Crystal; Symmetry; System; Method; Remark; Result
Rb4OSe; P4/mmm; -; PBEsol; doubtful: the cell is unstable against strain in DFT; "single-crystal elastic constant C11 26.89 GPa; single-crystal elastic constant C12 14.95 GPa; single-crystal elastic constant C13 10.32 GPa; single-crystal elastic constant C33 46.92 GPa; single-crystal elastic constant C44 -8.25 GPa"
SrCu2SiS3Se; P1; -; HSE06; without LO-TO splitting; maximum zone-center phonon frequency (no LO-TO splitting) 521 cm⁻¹
Cd3SnSe4; I-42m; uniaxial [100] strain of +2%, laterally clamped; MACE-MPA-0 (machine-learned potential); -; frequency of the lowest Γ-point optical mode (negative values denote imaginary frequencies) 32.61 cm⁻¹
W4Rh; I4/m; -; r2SCAN; -; frequency of the lowest Γ-point optical mode (negative values denote imaginary frequencies) 111.5 cm⁻¹
Nb6NiAu; Pm-3; -; SevenNet-l3i5 (machine-learned potential); -; frequency of the lowest Γ-point optical mode (negative values denote imaginary frequencies) 78.31 cm⁻¹
InGa2AlO6; R-3; -; PBEsol; -; effective mass of electrons 0.26 m_e
Cu2B2S3Se; C2; ε_biax = -1% in the (001) plane; r2SCAN; -; "longest Cu bond length in the first coordination shell 2.370 angstrom; relative change in the (001) interplanar spacing 0.775 %"
CsRbLi2Te2; P4mm; at the lattice parameters of CsKLi2Te2; HSE06; -; calculated direct band gap 3.065 eV
CsZnAs; P4/nmm; -; LMBJ; -; effective mass of electrons 0.26 m_e
SrZrSi2O7; C2; ε_biax = +1% in the (001) plane; r2SCAN; -; calculated direct band gap 5.215 eV
GeRu2O6; P-31m; -; r2SCAN; -; atomic volume 9.8 Å^3/atom
fcc yttrium dihydride; -; -; optB88-vdW; -; N(E) within ~0.4 eV of E_F 0.226 states/eV per atom